Simulation summary

tetragonal TiNbV2Pd12 [I4/mmm] by r2SCAN meta-GGA (remark: doubtful: it includes the strain energy of another functional's geometry) => E_f -0.41 eV per atom
orthorhombic ordered Sn0.2Ge0.4Si0.4 [Imm2] by r2SCAN meta-GGA => lattice parameter a 4.061 Å, b-axis length 4.064 Å, c 28.91 Å, ρ 4.456 g/cm^3, average nearest-neighbor distance 2.462 Å
orthorhombic ordered CuGeS0.5Se1.5 [Cmmm] by PET-OMat-S (machine-learned potential) => E_f -0.09 eV per atom
monoclinic YNbSe4 [C2/c], biaxially strained by +2.25% in the (100) plane, cell otherwise fixed by HSE06 hybrid DFT => calculated minimum direct band gap 0.920 eV